Simulation summary

- Sb7Te [R3m]: vdW-DF-cx volume 30.9 A^3/atom